{"compound": "PdPbI6", "space_group": "R-3m", "system": "biaxial ε∥ = -0.75%, (0001) plane", "method": "r2SCAN", "relative change in the (0001) interplanar spacing [%]": 0.367}
{"compound": "V6CrGe", "space_group": "Pm-3", "method": "TPSS", "average DOS within approximately ±0.2 eV of the Fermi level [states/eV per atom]": 0.843}